DFT results

At the hybrid DFT (HSE06) level, Al₄PBiSb₂ (P-4m2) (remark: without LO-TO splitting) shows a highest-frequency Γ mode without LO–TO splitting of 384 1/cm. At the HSE03 level, W₂AuPd₃ (Pmm2) (remark: without LO-TO splitting) shows a highest-frequency Γ mode without LO–TO splitting of 216 1/cm. At the DFT (PBEsol) level, ScIn₂GaN₄ (C2/m) (-1.5% biaxial strain in the (010) plane) (remark: without LO-TO splitting) shows a highest-frequency Γ mode without LO–TO splitting of 615 1/cm. At the hybrid DFT (HSE06) level, Mg₂Sc₂Cu (I4/mmm) (remark: without LO-TO splitting) shows a highest-frequency Γ mode without LO–TO splitting of 269 1/cm.